DFT results

formula	space group	functional	remark	formation energy from the elements [eV atom⁻¹]	experiment
Pt3C	R-3c	r2SCAN+rVV10	-	0.37	-
HfCu3S4	P-43m	vdW-DF2	-	-0.79	-
Sr2Sn4Sb3As	Cm	DFT-r2SCAN	-	-0.52	-
ScTi2RuN	I4/mcm	rSCAN	-	-1.08	-
LaCu4In2	I4/mmm	r2SCAN+SOC	-	-0.21	-
HfPdAuGa	F-43m	DFT (LDA)	doubtful: it includes the strain energy of another functional's geometry	-0.59	-
TiOs2Sn	Fm-3m	RPA@r2SCAN	-	-0.31	-
YTiAl4	F-43m	DFT-r2SCAN	-	-0.44	-
MnPtNi2	P4/mmm	RPA@PBEsol	doubtful: it includes the strain energy of another functional's geometry	-0.31	-
V3Mo2	R-3m	mBEEF	-	-0.14	-
Ta3PtN	Pmmm	optB86b-vdW	doubtful: it includes the strain energy of another functional's geometry	-0.70	-
MgMoO4	I4_1/amd	rVV10	-	-2.42	MgMoO4 (C2/m): formation enthalpy -329.9 kcal/mol (298 K)